Within r2SCAN meta-GGA, one impact of a neutral 5 eV Cl atom on reconstructed F-terminated amorphous SiO2 (incidence along the surface normal, lateral distance 0.56 Å to the F atom 1.4 Å below the top and 0.92 Å to the Si atom 2.3 Å below the top, slab temperature 0 K, at peak projectile force) (remark: not checked against measurements; one trajectory, not a mean; a learned potential made the glass) is found to have a potential energy (relative to the slab at rest and the projectile far away) of 2.13 eV. An In atom (bonded to 6 O; 3.62 Å from the defect) at interstitial H (charge -1; as H on metal; nearest metals Zn at 1.9 Å, In at 1.9 Å, Zn at 2.1 Å, Zn at 2.2 Å and In at 3.4 Å) in amorphous In-Ga-Zn oxide (In:Ga:Zn = 2:1:3) was studied in HSE06 on r²SCAN geometries (remark: such values missed their lab check, which had only other elements; a learned potential made the glass; usually not the lowest form at this charge; includes a lasting rearrangement of the glass), where its quadrupole coupling C_Q of ¹¹⁵In equals 73 MHz. Within RPBE//rev-vdW-DF2, the reaction cyclo[C(CH3)CH(Si)CHCHCH]* → (MeCp)* + Si* on Sc/Si-terminated ScSi(010) (axes c < a < b) (remark: no saddle, as the path falls straight to the products) is found to have an energy of the proposed path's top above the adsorbed reactant of 0.16 eV. A Mo atom occupying a Ga lattice site in hexagonal GaN (charge +1, spin 1, about C3v symmetry, nucleus: N with 1 Mo at 1.97 Å and 3 Ga at 1.98 to 1.99 Å, 1.97 Å from the atom with the most spin, mean of 3 alike) was studied in HSE06 hybrid DFT, where its principal ¹⁴N hyperfine value (smallest in size) equals -1.27 MHz, its principal ¹⁴N hyperfine value (middle in size) equals -2.41 MHz, its principal ¹⁴N hyperfine value (largest in size) equals -4.38 MHz and its core-polarization part of the isotropic ¹⁴N hyperfine coupling equals -0.34 MHz. Within r2SCAN meta-GGA, an O atom (bonded to 4 Zn; 3.38 Å from the defect) at interstitial H (charge +1; as a hydroxyl; nearest metals Zn at 2.3 Å, Zn at 2.4 Å, In at 2.5 Å, In at 2.7 Å and Zn at 2.9 Å) in amorphous In-Zn oxide (In:Zn = 1:5) (remark: such values missed their lab check; a learned potential made the glass) is found to have a quadrupole coupling C_Q of ¹⁷O of -1.71 MHz and a field-gradient asymmetry η of 0.52. Within ωB97M-V//ωB97X-D3(BJ), the gas-phase reaction Ti(CH3O)2Br2 + CH3OH → Ti(CH3O)3Br + HBr (remark: this method missed its lab check on activation energies; the saddle lies below the separated products) is found to have an activation enthalpy at 298 K (from separated reactants, singlet path) of 0.8 kJ/mol. Within r2SCAN meta-GGA, dissolved Na in ZrSi2 (space group Cmcm) (rich limits set by the pure elements or spontaneous vacancies, ignoring other compounds) (remark: not checked against measurements) is found to have an equilibrium activation energy of diffusion as an interstitial, from its most stable site (Zr-rich) of 4.43 eV and an equilibrium activation energy of diffusion as an interstitial, from its most stable site (Si-rich) of 4.05 eV. Within HSE06-D3(BJ)//r²SCAN+rVV10, the reaction Co(N2H4)* + N2H4(g) → Co(N2H4)2* at the added Co atom (originally bonded to 4 Cl) on CoCl2(10-14) slab with one more CoCl2 unit (surface area of 1.49 nm² per cell) (remark: not checked against measurements) is found to have a reaction energy of the ligand's uptake of -1.48 eV. Within r2SCAN meta-GGA, a Zn atom (bonded to 4 O; to 5 O without the defect; 3.20 Å from the defect) at an O vacancy holding two H (charge 0; as two H on metals; the missing O was bonded to 1 Ga and 3 Zn; nearest metals Ga at 1.8 Å, Zn at 2.0 Å, Zn at 2.7 Å, Zn at 2.8 Å and Zn at 3.1 Å) in amorphous oxide of Ga and Zn in the atomic ratio 1:5 (remark: such values missed their lab check; a learned potential made the glass) is found to have a quadrupole coupling C_Q of ⁶⁷Zn of -17.1 MHz and a field-gradient asymmetry η of 0.22. gaseous CoCl2(thf) (name: dichloro(tetrahydrofuran)cobalt) was studied in G0W0@ωB97X-D3(BJ)//ωB97X-D3(BJ) (remark: not checked against measurements), where its binding energy of occupied level 37 (counted from the highest, with levels of like energy grouped) equals 26.1 eV and its binding energy of occupied level 38 (counted from the highest, with levels of like energy grouped) equals 33.3 eV. Within r2SCAN meta-GGA, an O atom (bonded to 1 In and 2 Ga; 3.16 Å from the defect) at an O vacancy holding one H (charge -1; as H on metal; the missing O was bonded to 3 Ga; nearest metals Ga at 1.9 Å, Ga at 2.1 Å, Ga at 2.2 Å, Ga at 3.2 Å and Ga at 3.3 Å) in amorphous oxide of In and Ga in the atomic ratio 1:5 (remark: such values missed their lab check; a learned potential made the glass; metals trap two of the electrons, and in HSE06 such forms are almost never as stable as charge +1) is found to have a quadrupole coupling C_Q of ¹⁷O of 4.67 MHz and a field-gradient asymmetry η of 0.76. Within r2SCAN meta-GGA, InSb (F-43m) with Sn on 6.25% of the In sites (9.0×10²⁰ cm⁻³) (periodic array of neutral dopants, at the undoped r2SCAN+rVV10 lattice, no spin-orbit coupling) (remark: the same calculation in HSE06 missed its lab check; the sampled k-points may miss some valleys) is found to have a Fermi level above the valence band edge of 1.027 eV and a rise of the absorption edge of 0.995 eV. Ca on Hf's site next to Nb on Hf's site in monoclinic HfO2 (space group P21/c) (charge 0, spin 1/2, about C1 symmetry, nucleus: Hf with 7 O at 2.04 to 2.25 Å, 3.79 Å from the atom with the most spin) was studied in HSE06 hybrid DFT (remark: this charge is never the stable one; the isotropic part lacks core polarization), where its isotropic ¹⁷⁷Hf hyperfine coupling a equals -3.02 MHz and its axial ¹⁷⁷Hf hyperfine coupling b (A∥ = a + 2b) equals 0.05 MHz. Within RPBE ΔSCF on r²SCAN+rVV10 geometries, a C atom (in C4H10O2P; bonded to 3 H and C) of reacted BuPO3H2 (split into C4H10O2P (on W) and OH (on W)) on clean (110) surface of tungsten (adsorbate coverage of 0.67 per nm²) (remark: not checked against measurements; other products may be lower) is found to have a core-level C 1s binding-energy shift (relative to C bonded to 3 H and C in gaseous BuPO3H2, after adding the adsorbate-free surface's work function) of -1.23 eV. Within r²SCAN with HSE06 band edges, interstitial Au in beta-SiC (remark: a lower state may be missing; the guest may have taken a host atom's site; a further charge may be stable) is found to have a highest stable charge of 2 e. The reaction HF(g) → F(surface) + 1/2 H2(g) on initially clean Au(111) after adsorption of 10.3 F atoms per nm² (surface area of 0.87 nm² per cell) was studied in rev-vdW-DF2//r²SCAN+rVV10 (remark: r2SCAN+rVV10 missed its lab check; a rebuilt layer, which a real surface needn't reach), where its mean reaction energy (from zero up to this coverage) equals 1.11 eV. A Ni atom occupying a B lattice site in zinc-blende BAs (q = +1) was studied in DFT (PBEsol) (remark: rough, as its electronic state depends on the k-points), where its distance from Ni to As (the 4 nearest As) equals 2.21 Å. gaseous GeH(OH)2 (name: hydridodihydroxogermanium) was studied in binary-encounter-Bethe (BEB) theory on G0W0 levels//ωB97X-D3(BJ) (remark: not checked against measurements), where its total electron-impact ionization cross section at 70 eV equals 7.75 Å², its total electron-impact ionization cross section at 100 eV equals 7.66 Å², its total electron-impact ionization cross section at 200 eV equals 6.25 Å², its total electron-impact ionization cross section at 500 eV equals 3.75 Å² and its total electron-impact ionization cross section at 1000 eV equals 2.29 Å². Within r2SCAN meta-GGA, a CsCl-type RuAl bicrystal with Mo-for-Al substitution at its Σ5 (210)[001] symmetric tilt boundary (solute coverage 2.51 atoms/nm²) (remark: the solute's site lies off the boundary plane) is found to have a shortest Mo-Ru distance of 2.58 Å, a shortest Mo-Al distance of 2.88 Å, a shortest Mo-Mo distance of 2.98 Å and an expansion normal to the boundary, relative to the clean one of 0.04 Å. Within r²SCAN+rVV10, one W adatom on the Pt(111) surface biaxially compressed by 3% (remark: this method missed its lab check on metal adatoms; the program warned about an electronic state) is found to have an adsorption energy from the free atom (negative if bound) of -5.760 eV. Within r2SCAN meta-GGA, the Pt-H pair (Pt on Ni's site and interstitial H) in NiSi (space group Pnma) (MnP prototype, 96-site supercell, pair distance 3.38 Å, 1 common host neighbour, H coordinated by 3 Ni and 2 Si) is found to have a shortest H-Ni distance of 1.66 Å. Within HSE06 on r²SCAN+rVV10 geometries, La-Ta co-doped m-ZrO2 (P21/c), 6.25 cat% La and 6.25 cat% Ta (polar-phase (001) in-plane lattice, ε_∥ = 0%, this phase in its lowest-energy epitaxial orientation, single quasirandom Zr28La2Ta2O64 supercell) (remark: not checked against measurements) is found to have an energy relative to the polar Pca21 film of -34.6 meV per formula unit. Within ωB97X-D3(BJ), the gas-phase oxidative addition Ru(CH3)Cp(CO) + CH3OH → RuH(CH3O)(CH3)Cp(CO) (remark: the path may end in a higher isomer of the product) is found to have a reaction entropy at 298 K and 1 bar of -180.3 J/(mol K) and a zero-point contribution to the reaction enthalpy of 3.3 kJ/mol. the reaction Si2Cl6* → 2 SiCl3* on Co/Si-terminated CoSi(100) precovered with 13.7 Si per nm² (1.17 nm² cell) was studied in RPBE//rev-vdW-DF2 (remark: the barrier may be too low, as DFT didn't follow the whole path; DFT didn't follow the whole path; the reactant is unbound in this method, so this means little), where its activation barrier from the adsorbed reactant equals 0.71 eV. Within HSE06+D3(BJ), H at an interstitial site near the interface of h-BN on monolayer MoS2 (3.6 Å into the h-BN from interface 2, bonded to 1 N at charge +1, bonded to 2 B at charge -1) (remark: one site in one model; a metastable level; includes a wider rearrangement of the stack; not converged with the cell's size; this method missed its lab check; includes rebonding) is found to have a mass-weighted displacement ΔQ between the charge states (0/-1) of 38.0 amu^½ Å. Within HSE06 hybrid DFT, a Ru atom occupying a Ti lattice site in tetragonal SrTiO3 (charge +1, spin 3/2, about C1 symmetry, nucleus: Ti with 6 O at 1.87 to 2.04 Å, 3.93 Å from the atom with the most spin, mean of 3 alike) (remark: hardly checked against measurements for such a metal; some of the distortion may be the host's own) is found to have an isotropic ⁴⁷Ti hyperfine coupling a of 0.53 MHz and an axial ⁴⁷Ti hyperfine coupling b (A∥ = a + 2b) of -0.02 MHz. Within PBEsol ΔSCF on r²SCAN+rVV10 geometries, an N atom (bonded to 2 C and Zr, and to Ti of the surface; N-C 1.46 to 1.47 Å, N-Zr 2.33 Å, N-surface Ti 2.26 Å; one of 2 alike) of intact adsorbed ZrCp(NMe2)3 on clean TiN(100) (adsorbate coverage of 0.86 per nm²) (remark: not checked against measurements; the hole is probably overscreened in this small cell) is found to have a core-level N 1s binding-energy shift (relative to N bonded to 2 C and Zr in gaseous ZrCp(NMe2)3, a mean over 3 such atoms, after adding the adsorbate-free surface's work function) of -1.02 eV. Within LDA on PBEsol geometries, randomly placed Ni vacancies in Ni3Al (space group Pm-3m) (5.8 per 100 lattice sites, i.e. 8% of the Ni sublattice, ferromagnetic initialization) (remark: any ferromagnetism of this host is weak, and may not be real) is found to have a density of states at the Fermi level of 1.2 states/(eV atom). an isolated Sb adatom at the A step of stepped Ag(111) (square microfacet) was studied in transition-state theory on r²SCAN+rVV10 (remark: this method missed its lab check on barriers), where its rate per path of hopping on the terrace (25 °C) equals 7.7e+10 s⁻¹. Within r²SCAN+rVV10, the band of the antisymmetric Ru-C stretch of CH bonded to two C and Ru (mixed with the skeletal bend at CH bonded to two C and Ru; 2 modes per cell) at the reacting site after the step RuCp2 → Ru(C5H5)* + C5H5* on clean (111) surface of rhodium (in-plane cell area of 1.0 nm²) (remark: the product may have lower forms) is found to have a mean length of the stretching bonds of 2.236 Å, a Cartesian force constant between the bond's two atoms (along the bond) of 4.2 eV/Å² and a share of the named motion in the band of 67 %. The reaction H(g) → H(surface) on initially bare Mo(100), after adsorbing 5.1 H per nm² (0.79 nm² cell) was studied in RPBE//r²SCAN+rVV10 (remark: r2SCAN+rVV10 missed its lab check; a rebuilt layer, which a real surface needn't reach; r2SCAN+rVV10's magnetism here may be an artefact), where its mean reaction energy (from zero up to this coverage) equals -2.83 eV. Within HSE06 on r²SCAN geometries, a Ga atom (bonded to 4 O; 3.45 Å from the defect) at an O vacancy (charge +2; the missing O was bonded to 1 In and 2 Ga; nearest metals In at 2.4 Å, Ga at 2.9 Å, In at 3.3 Å, Ga at 3.4 Å and Ga at 3.5 Å) in amorphous oxide of In and Ga in the atomic ratio 1:1 (remark: such values missed their lab check; a learned potential made the glass; includes a lasting rearrangement of the glass) is found to have a quadrupole coupling C_Q of ⁷¹Ga of 11.5 MHz.